| formula | space group | theory | result |
|---|---|---|---|
| Ca$_{2}$OCl$_{2}$ | Ibam, no. 72 | r²SCAN | magnetic moment 0.00 μB per atom |
| Ir$_{3}$NiGe$_{4}$ | Pm, no. 6 | r²SCAN | hardening of the highest Raman-active phonon for 1% linear compression 12.1 1/cm |
| Ir$_{9}$MgSc$_{6}$Lu$_{2}$ | R$\bar{3}$, no. 148 | r²SCAN | line resistivity at 8 nm linewidth and 300 K (square cross-section, r2SCAN) 33.4 μΩ·cm |
| MoTa$_{2}$C$_{3}$ | P6$_{3}$/mmc, no. 194 | r²SCAN | bulk elastic modulus 343 GPa |